Calculated properties

LAK on r2SCAN geometries run on amorphous In-Ga-Zn oxide (In:Ga:Zn = 1:1:2), O atom (bonded to 2 In and 2 Zn; 3.54 Å from the defect) at interstitial H (charge -1; as H on metal; nearest metals Zn at 1.7 Å, Zn at 1.7 Å, Zn at 2.7 Å, In at 2.9 Å and Zn at 3.0 Å) (remark: such values missed their lab check; a learned potential made the glass; usually not the lowest form at this charge) finished: C_Q(¹⁷O) = 4.08 MHz
ωB97M-V//ωB97X-D3(BJ) run on gaseous SO, name: sulfur monoxide finished: EA_adiab = 1.13 eV
DFT (r2SCAN) run on InGaZnO4 (amorphous, low density, 5.24 g/cm³), In atom (bonded to 5 O; to 6 O without the defect; 2.36 Å from the defect) at an O vacancy (charge 0; the missing O was bonded to 2 In and 1 Ga; nearest metals In at 2.4 Å, In at 2.5 Å, Ga at 3.1 Å, Ga at 3.4 Å and In at 3.5 Å) (remark: not checked against measurements; a learned potential made the glass; with the core hole its sign may differ) finished: In 1s XPS binding energy shift (initial-state approximation) referenced to the mean of all In sites in the defect-free film = 0.29 eV, defect-induced initial-state shift in the In 1s binding energy of the same atom = 0.52 eV
harmonic transition-state theory on optB88-vdW//rev-vdW-DF2 run on the reaction HF* + O* → OH* + F* on Mo(110) precovered with 6.2 O per nm², 1.12 nm² cell (remark: the same calculation in rev-vdW-DF2 missed its lab check on clean surfaces' barriers) finished: log10 of the forward reaction rate per site in s⁻¹ at unit coverages and 200 °C = 12.7, log10 of the forward reaction rate per site in s⁻¹ at unit coverages and 300 °C = 12.8, log10 of the forward reaction rate per site in s⁻¹ at unit coverages and 400 °C = 12.8, log₁₀(k_−1/s⁻¹), reverse step, per site with θ = 1 for each reacting adsorbate, T = 300 °C = 7.3
DFT (r2SCAN) run on SiO2 on Si0.75Ge0.25(110) strained to the silicon lattice, Si dangling bond (backed by three Si, a centre of the Pb family) near the interface, 0.9 Å into the Si0.75Ge0.25 from interface 1, total charge 0, reaction: Si• + H2 → Si-H + H (remark: one path at one site in one model; the released atom ends up bonded, not free; the same calculation in HSE06 missed its lab check) finished: relative energy of the transition state (zero: separated neutral dangling bond and H2 gas molecule) = 1.06 eV, ΔE_rxn (separated reactants → separated products) = 1.23 eV
rev-vdW-DF2//r2SCAN+rVV10 run on m-HfO2(-111), clean surface, reaction Hf* + WCl6(g) → [1 W in Hf's place, with 2 Cl adsorbed]* + HfCl4(g) at a top Hf atom (originally bonded to 6 O), in-plane supercell area: 1.31 nm2 (remark: not checked against measurements) finished: reaction energy of the conversion = -1.79 eV
RPBE on rescaled r2SCAN geometries run on NiAl [Pm-3m, cubic], F interstitial defect, HF and H2 partial pressures of 1 bar each, compound formation neglected (remark: not checked against measurements) finished: log10 of the equilibrium concentration of dissolved F in atoms per host atom at 100 °C = -45.0, log10 of the equilibrium concentration of dissolved F in atoms per host atom at 400 °C = -26.6, log10 of the equilibrium concentration of dissolved F in atoms per host atom at 800 °C = -18.0
scalar-relativistic PBE0 run on aluminum–scandium neutral-atom pair in isolation, pair energy minus the sum of the isolated-atom energies, lowest state found (remark: not checked against measurements) finished: interatomic potential energy U(r) at r = 0.45 Å = 858.2 eV, interatomic potential energy U(r) at r = 0.5 Å = 633.3 eV, interatomic potential energy U(r) at r = 0.6 Å = 372.4 eV, interatomic potential energy U(r) at r = 0.7 Å = 239.6 eV, interatomic potential energy U(r) at r = 0.8 Å = 164.3 eV, interatomic potential energy U(r) at r = 0.9 Å = 112.5 eV
DFT (PBEsol) run on a 2-atom W cluster on TiN(111), with a full layer of O in the places of the next N, and H on one O in three, lowest form found, unreacted with the surface (remark: the same calculation in r2SCAN+rVV10 missed its lab check; rests on an intact structure that is metastable against reacting with the surface; an idealized termination) finished: Eb/n relative to isolated adatoms (positive = attractive) = 0.31 eV, E_detach (one atom to an isolated adatom) = 0.63 eV, formation energy per metal atom (reference: bulk metal) = 5.17 eV, per-atom atomisation energy of the adsorbed cluster into gas-phase atoms, leaving the clean slab = 3.97 eV
hybrid DFT (HSE06) run on GaN, Li replacing Ga, charge +1, spin 3/2, about Cs symmetry, nucleus: Li with 4 N at 1.95 to 2.20 Å, part of the defect, 2.13 Å from the atom with the most spin (remark: a lower, rearranged state exists; the ground state is unsure) finished: smallest-magnitude principal component of the ⁷Li HFC tensor = -1.52 MHz, ⁷Li principal hyperfine coupling constant of intermediate magnitude = -2.13 MHz, ⁷Li A-tensor eigenvalue with the largest absolute value = -3.94 MHz
LAK on r2SCAN geometries run on non-crystalline In-Ga oxide of metal composition In:Ga = 3:1, In atom (bonded to 6 O; 3.01 Å from the defect) at an O vacancy holding one H (charge -1; as H on metal; the missing O was bonded to 4 In; nearest metals Ga at 1.6 Å, In at 2.2 Å, In at 2.3 Å, In at 2.6 Å and In at 3.7 Å) (remark: such values missed their lab check, which had only other elements; a learned potential made the glass; it may ionize in a larger cell; metals trap two of the electrons, and in HSE06 such forms are almost never as stable as charge +1) finished: ¹¹⁵In quadrupolar coupling constant C_Q = 219 MHz
r2SCAN+rVV10 run on V grown pseudomorphically on Pd(110) (remark: this method missed its lab check on wetting; the program warned about an electronic state; the slab's magnetism may be an artefact) finished: layer 1 addition energy per atom, relative to the equilibrium bulk metal (negative: wets) = -0.30 eV, excess surface energy of the monolayer-covered substrate over the bare substrate, bulk-metal reference = -0.44 J m⁻², average energy per atom to desorb the whole first monolayer as free atoms = 5.21 eV
HSE06-D3(BJ)//r2SCAN+rVV10 run on Cl-terminated Si(100)-(2×1), one Cl per dimer atom, etch step (*O)2(*SiCl)SiCl + HCl(g) → (*O)2SiCl2 + *SiHCl (HCl breaking the Si-Si dimer bond; O inserted in two of its back bonds), in-plane supercell area: 1.18 nm2 (remark: not checked against measurements) finished: adsorption energy E_ads prior to reaction, with negative values for exothermic adsorption = -0.15 eV, reaction energy referenced to the separated reactants = -0.64 eV
rev-vdW-DF2 run on CH2C(C)NC adsorbed on Co/Si-terminated CoSi(100) (remark: this method missed its lab check) finished: ΔEf (vs. CH4(g), NH3(g), H2(g)) = 6.04 eV
rev-vdW-DF2 run on Rh2Zn11 [I-43m, cubic] finished: maximum phonon frequency without non-analytical term correction (NAC) = 237 cm⁻¹, ZPE = 0.025 eV per atom, molar vibrational entropy at 298 K (per mole of formula units) = 502.2 J/(mol K)
PBE0-D3(BJ) on r2SCAN+rVV10 geometries run on fluorosilicate glass (SiOF) with 7 atomic percent fluorine (model composition Si36F8O68), reaction Si-F + H2O → Si-OH + HF of one molecule with one Si-F bond, for the bond with the lowest-energy transition state found (remark: barely checked against measurements; the glass is a bond-switching model; probably about 0.2 eV too low, to judge by coupled cluster on molecules) finished: barrier to reaction from the molecule's energetically most favourable state beside the bond = 0.40 eV